First-principles data

With HSE06, we obtain for orthorhombic calcium scandium oxide (No. 62) a formation enthalpy of -3.53 eV per atom.

With r2SCAN+rVV10, we obtain for monoclinic Ca₂CdTe₃ (No. 9) a formation enthalpy of -1.21 eV per atom.